PdNiCu (space group I4mm), (110) surface, 7.5 Å film
functional: r²SCAN
magnetic moment: 0.3 μ_B/atom

(100)-oriented RhFe5 surface (space group No. 12), film thickness 12.9 Å
functional: HSE
magnetic moment: 2.7 μ_B/atom